Simulation summary

With DFT (PBEsol), we obtain for Ti8Mo2CuNi (I4/mmm) an average volume per atom of 15.1 Å3/atom.
With DFT (r2SCAN), we obtain for AuCu₅As₂ (#139) (remark: doubtful) a reciprocal of the direction-averaged inverse hole effective mass of 0.610 m0.
With HSE06+D3, we obtain for F (#166) (remark: doubtful: two programs disagree under rVV10) a computed bandgap of 6.06 eV.
Calculations on Sc4Ga2CN (P-3m1) with PET-MAD-S 1.6 (machine-learned potential) yield a K0 of 92 GPa.
Calculations on SnAlCuSe₄ (#82) (+1% biaxial strain in the (001) plane) with hybrid DFT (HSE06) yield a computed lowest direct band-gap energy E_dir of 1.810 eV, a strain energy per atom of 0.651 meV atom⁻¹ and an average in-plane normal stress (+ tensile, − compressive) of 0.416 GPa.
Calculations on PtRh₂Pd (#119) with hybrid DFT (HSE06) yield a computed bandgap of 0.00 eV.
With r2SCAN+SOC, we obtain for AlZn₂Cu (#25) an average volume per atom of 13.6 Å3/atom.
With hybrid DFT (HSE06), we obtain for La2RhAuC (P4/mmm) (remark: without LO-TO splitting) an ω_max(Γ) of 696 cm-1.